DFT results

Calculations on CaCu₂Ge (space group P6₃/mmc) with r2SCAN yield an EFG Vzz (Ca) of -1.74 ×10²¹ V/m², an asymmetry parameter η of the Ca EFG tensor of 0.00, an absolute value of the nuclear quadrupole coupling constant of calcium of 1.72 MHz, a Ca NQR frequency ν_NQR (highest line) of 0.368 MHz, an EFG Vzz (Cu) of 4.90 ×10²¹ V/m² and an asymmetry parameter η of the Cu EFG tensor of 0.00.